Q: What does TM give for rhombohedral ZrNbMoP3 [R3, no. 146] (same cell size and shape as TaNbMoP3)?
A: The density of states N(E) averaged over approximately EF ± 0.2 eV is 0.173 states/eV per atom.

Q: What does DFT-r2SCAN give for hexagonal ZrNbSiC [P-6m2, no. 187] (same cell size and shape as ZrNbAlC)?
A: The density of states N(E) averaged over approximately EF ± 0.2 eV is 0.477 states/eV per atom.

Q: What does DFT-HSE06 give for cubic ZnAu2Sn [Fm-3m, no. 225] (same cell size and shape as MgAu2Sn)?
A: The density of states N(E) averaged over approximately EF ± 0.2 eV is 0.382 states/eV per atom and the average vF is 12.80 10⁵ m/s.

Q: What does DFT (LDA) give for cubic ZrCoNi4 [F-43m, no. 216] (at p = 2.5 GPa)?
A: The density of states N(E) averaged over approximately EF ± 0.2 eV is 1.404 states/eV per atom, the spin polarization near the Fermi level is -61.59 % and the maximum local spin moment is 1.591 Bohr magnetons.

Q: What does DFT-PBEsol give for tetragonal HfZrZnIn [I4/mmm, no. 139] (at p = 5 GPa)?
A: The density of states N(E) averaged over approximately EF ± 0.2 eV is 0.778 states/eV per atom.

Task: estimate the r2SCAN+rVV10 result for rhombohedral Hf5Si [R32, no. 155].
Answer: density of states N(E) averaged over approximately EF ± 0.2 eV 0.580 states/eV per atom

Task: estimate the DFT-HSE06 result for monoclinic Ba2AuIn3 [Cm, no. 8] (+3% equibiaxial strain in (001)).
Answer: density of states N(E) averaged over approximately EF ± 0.2 eV 0.555 states/eV per atom, strain energy Es 11.82 meV atom⁻¹ and average in-plane stress (tensile positive) 1.900 GPa

Q: What does MS2 give for Sr4SnP [P4/mmm]?
A: The density of states N(E) averaged over approximately EF ± 0.2 eV is 0.437 states/eV per atom.

Task: estimate the HISS result for cubic MgScPtAu [F-43m, no. 216].
Answer: density of states N(E) averaged over approximately EF ± 0.2 eV 0.384 states/eV per atom, average vF 10.33 10⁵ m/s, polycrystalline shear modulus in the Voigt-Reuss-Hill approximation 41.58 GPa, Hill-averaged Young's modulus 111.6 GPa, elastic modulus C11 152.1 GPa and elastic modulus C12 100.4 GPa

Q: What does DFT-PBEsol give for tetragonal NbWC [P4/nmm, no. 129]?
A: The density of states N(E) averaged over approximately EF ± 0.2 eV is 0.497 states/eV per atom, the polycrystalline shear modulus in the Voigt-Reuss-Hill approximation is 157.9 GPa, the Hill-averaged Young's modulus is 402.2 GPa, the elastic modulus C11 is 474.0 GPa, the elastic modulus C12 is 197.5 GPa and the elastic modulus C13 is 193.3 GPa.

Q: What does r2SCAN-L give for tetragonal Sr2MnO2Cl2 [I4/mmm, no. 139]?
A: The density of states N(E) averaged over approximately EF ± 0.2 eV is 0.253 states/eV per atom, the spin polarization near the Fermi level is -75.34 % and the maximum local spin moment is 4.269 Bohr magnetons.

Q: What does DFT-HSE06 give for YNiZn4 [P-6m2]?
A: The density of states N(E) averaged over approximately EF ± 0.2 eV is 0.377 states/eV per atom.

Task: estimate the DFT-r2SCAN result for BaRh2Cd [R-3m].
Answer: density of states N(E) averaged over approximately EF ± 0.2 eV 0.527 states/eV per atom

Task: estimate the MS1 result for LiCo2Si [Fm-3m] (on the lattice of LiRh2Si).
Answer: density of states N(E) averaged over approximately EF ± 0.2 eV 0.394 states/eV per atom, average vF 5.386 10⁵ m/s and maximum local spin moment 0.000 Bohr magnetons

Q: What does DFT-PBEsol give for Ba2ErBiO6 [Fm-3m]?
A: The density of states N(E) averaged over approximately EF ± 0.2 eV is 0.660 states/eV per atom, the spin polarization near the Fermi level is -100 % and the maximum local spin moment is 2.870 Bohr magnetons.

Task: estimate the DFT-PBEsol result for hexagonal dimagnesium silicide [P-62m, no. 189].
Answer: density of states N(E) averaged over approximately EF ± 0.2 eV 0.244 states/eV per atom

Q: What does BEEF-vdW give for hexagonal Ti3Fe2Ga3 [P-62m, no. 189]?
A: The density of states N(E) averaged over approximately EF ± 0.2 eV is 0.789 states/eV per atom.

Task: estimate the SCAN result for cubic TiRh3 [Pm-3m, no. 221].
Answer: density of states N(E) averaged over approximately EF ± 0.2 eV 0.835 states/eV per atom and average vF 4.288 10⁵ m/s

Q: What does DFT-HSE06 give for tetragonal La3MgN [P4/mmm, no. 123] (same cell size and shape as La3ZnN)?
A: The density of states N(E) averaged over approximately EF ± 0.2 eV is 0.734 states/eV per atom.

Q: What does WC give for cubic Pt7Ni [Fm-3m, no. 225] (+2% equibiaxial strain in (001))?
A: The density of states N(E) averaged over approximately EF ± 0.2 eV is 1.737 states/eV per atom, the spin polarization near the Fermi level is -26.27 % and the maximum local spin moment is 0.948 Bohr magnetons.

Q: What does DFT-HSE06 give for orthorhombic TiWCoCu [Pmmm, no. 47] (+1% uniaxial deformation along [001])?
A: The density of states N(E) averaged over approximately EF ± 0.2 eV is 0.624 states/eV per atom and the average vF is 4.731 10⁵ m/s.

Q: What does MS-B86bl give for tetragonal TaVSn2 [I4mm, no. 107] (at p = 2 GPa)?
A: The density of states N(E) averaged over approximately EF ± 0.2 eV is 0.845 states/eV per atom and the average vF is 3.091 10⁵ m/s.

Task: estimate the DFT (LDA) result for monoclinic HfTi4Mn [C2/m, no. 12] (-1.2% equibiaxial strain in (001)).
Answer: density of states N(E) averaged over approximately EF ± 0.2 eV 0.885 states/eV per atom

Task: estimate the DFT-PBEsol result for cubic ZrRh2Cu [Fm-3m, no. 225] (same cell size and shape as NbRh2Cu).
Answer: density of states N(E) averaged over approximately EF ± 0.2 eV 0.883 states/eV per atom, average vF 2.608 10⁵ m/s, direction-averaged Drude plasma frequency 4.106 eV and direction-averaged resistivity scaling figure of merit (ρ0λ) 10.07 10⁻¹⁶ Ω m²